Crystal, Space group, System, expt., Method, Remark, Result
SnSi2Ge3, "P3m1, No. 156", "neutral tin-on-silicon antisite (site 1 of 2), supercell of 24 atoms", -, LDA+SOC, -, DOS near E_F (about ±0.4 eV) 0.091 states/eV per atom
α-cristobalite GeO2, -, -, "GeO2 (phase not stated): static permittivity 7.44 (in the basal plane, 298 K, infrared)", GGA-PBE, -, static dielectric constant ε_0 5.7
TaMo, "Cmmm, No. 65", -, -, GGA-PBE, -, DOS near E_F (about ±0.2 eV) 0.726 states/eV per atom; Fermi-surface average of v_F 6.453 10⁵ m/s
ordered Zr0.5Ti0.5O2(100) slab, "I-4m2, No. 119", t_film = 3.9 Å, -, GGA-PBEsol, -, average nearest-neighbour interatomic distance 1.898 Å; extent of the slab's atomic coordinates along the surface normal 3.218 Å; shortest interatomic contact 1.785 Å
TiNbRu4Al2, "R-3m, No. 166", -, -, GGA-PBE, doubtful, DOS near E_F (about ±0.4 eV) 0.472 states/eV per atom
BP, -, "germanium dopant on a boron site in a sheet, substitution level 1/16", -, r²SCAN, -, largest on-site spin moment 0.071 μB
ScCu2InO4, "C2/m, No. 12", "nitrogen dopant on an oxygen site (site 1 of 2), (001) biaxial strain ε_∥ = -0.75% (ordered-cell indexing), 1 of 16 sublattice sites", -, HSE, -, calculated max. energy gap near E_F 1.794 eV; calculated gap between the highest occupied and lowest unoccupied levels 0.345 eV; total magnetization of the cell 1 μB; largest on-site spin moment 0.421 μB
SnPt2Te6, P-3m1, "neutral Pt-on-Te antisite (site 2 of 3), 36-atom cell", -, GGA-PBE, -, mean outward NN displacement Δr around the defect -0.292 Å; largest atomic shift in the host crystal 0.516 Å
PdNiGe2(100) slab, "Pmn2_1, No. 31", t_film = 5.3 Å, -, GGA-PBEsol, -, DOS near E_F (about ±0.4 eV) 0.478 states/eV per atom
InGaO3, "R3c, No. 161", -, -, r²SCAN, -, Hill-averaged shear modulus G_H 81.55 GPa; Hill Young's modulus E_H 213.5 GPa; elastic constant C11 347.2 GPa; elastic constant C12 167.3 GPa; elastic constant C13 108.0 GPa; elastic constant C33 254.3 GPa
rock-salt SrS, -, -, formation enthalpy -110 kcal/mol (298 K), RPBE, doubtful: it includes the strain energy of another functional's geometry, ΔH_f -2.06 eV per atom
ordered Mg0.5Zn0.5O(11-20) slab, "P3m1, No. 156", t_film = 4.9 Å, -, GGA-PBE, -, electron affinity (EA) 3.14 eV
TaTi2C2Si, "P-6m2, No. 187", "tungsten dopant on a titanium site (6-fold site), x_W = 25%", -, LAK, -, DOS near E_F (about ±0.4 eV) 0.377 states/eV per atom
chalcopyrite AgGaSe2(110) slab, -, t_film = 8.4 Å, -, LDA, -, ionisation energy 5.87 eV
orthorhombic NiGe, Pnma, -, -, GGA-PBEsol, -, DOS near E_F (about ±0.2 eV) 0.304 states/eV per atom
ordered Cd0.5Zn0.5Se(11-20) slab, "R3m, No. 160", t_film = 4.1 Å, -, GGA-PBE, doubtful: it includes the strain energy of another functional's geometry, γ_surf 0.20 J/m²
L10 NiFe, P4/mmm, -, "Fe0.5Ni0.5 (alloy, Fm-3m): ordered moment 2.54 μB (single crystal, for Fe, 300 K, disordered, neutron scattering)", WC, -, DOS near E_F (about ±0.2 eV) 0.640 states/eV per atom; Fermi-surface average of v_F 4.554 10⁵ m/s; electron spin polarization in an energy window around E_F -25.76 %; largest on-site spin moment 2.535 μB
B2 CoFe, "Pm-3m, No. 221", -, -, GGA-PBE, -, ΔH_f -0.06 eV per atom
CuSnO2, "P4mm, No. 99", -, -, PBE+D3(BJ), -, ΔH_f -0.82 eV per atom
Ba2Mn2Bi2O, "P6_3/mmc, No. 194", "gallium dopant on a manganese site, x_Ga = 25%", -, GGA-PBEsol, not the ground state, DOS near E_F (about ±0.4 eV) 0.397 states/eV per atom; electron spin polarization in an energy window around E_F -32.48 %; total magnetization of the cell 14.38 μB; largest on-site spin moment 3.506 μB
Bi2GaAlO6, "R3, No. 146", "tin dopant on a bismuth site (site 1 of 2), substitution level 1/8", -, optB88-vdW, -, total magnetization of the cell 1 μB; largest on-site spin moment 0.366 μB
Ga3AlAsP2Sb, Aem2, "Si substituting for Al, 1 in 4", -, PET-MAD-S 1.6 (machine-learned potential), -, substitution energy E_sub 1.53 eV
InGaNAs, "R3m, No. 160", "neutral nitrogen vacancy, supercell of 28 atoms", -, GGA-PBE, doubtful, DOS near E_F (about ±0.4 eV) 0.194 states/eV per atom
orthorhombic Cu2GeSe3, Imm2, "(010) surface, 5.9 Å film", -, r²SCAN+rVV10, -, electron work function 5.02 eV